[DFT (r2SCAN)] trigonal FeNbTe2 (P3m1, no. 156): magnetic moment per atom = 0.00 μ_B/atom
[DFT (r2SCAN)] CsNa2LaBi2 (Pbcm): enthalpy of formation = -0.72 eV atom⁻¹
[PET-MAD, harmonic, on a structure that the potential relaxed and DFT didn't] tetragonal GePt4 (I4/mmm, no. 139): frequency of the softest zone-centre optic mode with a machine-learning interatomic potential (negative when imaginary) = 43 cm^-1, ML-potential frequency of the top Gamma-point phonon excluding the LO shift = 259 cm^-1, minimum phonon frequency over cell-doubling q-points with a machine-learned interatomic potential (negative values denote imaginary frequencies) = 27 cm^-1, MLIP minimum phonon frequency ω_min (negative if imaginary, otherwise 0) = 0 cm^-1, highest phonon frequency from a machine-learned interatomic potential = 259 cm^-1, first moment of the normalised phonon DOS from a machine-learned potential = 125 cm^-1
[DFT (r2SCAN)] monoclinic CuHfO5V (P2_1/c, no. 14): magnetic polarization J = 0.00 T
[DFT (r2SCAN)] trigonal CCr2Mg (P-3m1, no. 164): computed band gap = 0.00 eV
[DFT (r2SCAN)] NiAs-type nickel(II) telluride, (10-11) surface plane, treated as non-magnetic: specific surface energy = 0.25 J m-2
[DFT (r2SCAN)] orthorhombic Fe3N2S (Cmc2_1, no. 36): shear modulus = 40 GPa, Young's modulus = 108 GPa
[DFT (r2SCAN)] tetragonal ordered Mg0.25Zn0.75Ni (I4/mmm, no. 139): ρ = 7.91 g/cm³, E_hull (compound itself excluded from the hull) = 29 meV atom⁻¹, cohesive energy = 3.30 eV atom⁻¹, DOS at the Fermi level = 0.29 per eV per atom
[r2SCAN+rVV10] tetragonal GaNiS4Sb (P4_122, no. 91): maximum local magnetic moment = 1.41 Bohr magnetons, magnetic polarization J = 0.00 T, energy advantage of parallel spin alignment over the best alternative arrangement = -22 meV per magnetic atom
[hybrid DFT (HSE06)] orthorhombic Mg3S2Te (Cmc2_1, no. 36): computed band gap = 3.76 eV
[DFT (r2SCAN)] monoclinic Ca2O3Zr (P2_1/m, no. 11): magnetic moment per atom = 0.00 μ_B/atom
[r2SCAN+rVV10] monoclinic RuSbTe4 (C2/m, no. 12): ρ = 6.97 g/cm³, E_hull (compound itself excluded from the hull) = 232 meV atom⁻¹, cohesive energy = 3.28 eV atom⁻¹, DOS at the Fermi level = 0.52 per eV per atom
[r2SCAN+rVV10] tetragonal KSbTe6Tl8 (I4/m, no. 87): enthalpy of formation = -0.42 eV atom⁻¹
[DFT (r2SCAN)] orthorhombic SiTi4 (Fmmm, no. 69): ρ = 4.44 g/cm³, E_hull (compound itself excluded from the hull) = 37 meV atom⁻¹, cohesive energy = 5.07 eV atom⁻¹, DOS at the Fermi level = 0.51 per eV per atom
[DFT (r2SCAN)] hexagonal Mn3Pt (P6_3/mmc, no. 194): magnetic moment per atom = 0.92 μ_B/atom
[r2SCAN+DMFT at 600 K with a fixed double counting, paramagnetic] orthorhombic Ge2Mn5NiTi4 (Amm2, no. 38), double counting: fixed, bands: r2scan, kelvin: 600: paramagnetic DMFT band gap = 0.0 eV, largest long-lived local moment along one axis in paramagnetic DMFT = 1.13 Bohr magnetons, largest DMFT instantaneous local moment m_inst along the spin quantisation axis = 2.32 Bohr magnetons
[hybrid DFT (HSE06)] orthorhombic HfO6Th2 (Pbcn, no. 60): computed band gap = 6.46 eV
[DFT (PBEsol)] hexagonal Ir3Ni2Th (P6/mmm, no. 191), compare: mixture: volume calculated with the PBEsol functional = 15.75 Å3/atom, E_form at the PBEsol level = -0.524 eV atom⁻¹
[r2SCAN+rVV10] orthorhombic CoMn2S3 (Immm, no. 71): enthalpy of formation = -0.82 eV atom⁻¹
[DFT (r2SCAN)] perovskite sodium antimonate (Pnma, no. 62): shear modulus = 107 GPa, Young's modulus = 259 GPa
[DFT (r2SCAN)] MgTi3C2 (P63/mmc): computed band gap = 0.00 eV
[DFT (r2SCAN)] La3Nb2Ge2 (Pmmm): computed band gap = 0.00 eV
[AFQMC on cohesion (against r2SCAN)] orthorhombic SrO2 (strontium peroxide) (Immm, no. 71): auxiliary-field quantum Monte Carlo correction to the cohesive energy = -0.09 eV atom⁻¹
[DFT (r2SCAN)] monoclinic RuSi3W2 (P2_1, no. 4): enthalpy of formation = -0.30 eV atom⁻¹
[DFT (r2SCAN)] Ti6CuGa (P4/mmm): cell volume per atom = 16.0 Å3/atom
[DFT (r2SCAN)] trigonal HfLaO (P3, no. 143): ρ = 9.57 g/cm³, cohesive energy = 6.36 eV atom⁻¹, DOS at the Fermi level = 0.529 per eV per atom
[r2SCAN+rVV10] 1T-hafnium ditelluride: enthalpy of formation = -0.98 eV atom⁻¹
[DFT (r2SCAN)] triclinic Cu2HfO4 (P-1, no. 2): enthalpy of formation = -2.00 eV atom⁻¹
[DFT (PBEsol)] Be2Sb2O7 (P-1): computed band gap = 2.32 eV
[DFT (r2SCAN)] rhombohedral ordered Zr0.5Ti0.5Mn2 (R3m, no. 160): ρ = 6.43 g/cm³, E_hull (compound itself excluded from the hull) = 27 meV atom⁻¹, cohesive energy = 4.00 eV atom⁻¹, DOS at the Fermi level = 0.69 per eV per atom
[r2SCAN+rVV10] monoclinic Be3P4Sb (P2_1/m, no. 11): ρ = 3.26 g/cm³, cohesive energy = 3.86 eV atom⁻¹
[DFT (r2SCAN)] Zn3RuO5 (Pmn21): magnetic moment per atom = 0.00 μ_B/atom